When Ba2O9SrTi3 in #156 is calculated with TPSS (remark: doubtful: it includes the strain energy of another functional's geometry), the ΔE_mix vs. R3m BaTiO3 and R3m SrTiO3 is 4.753 meV per atom.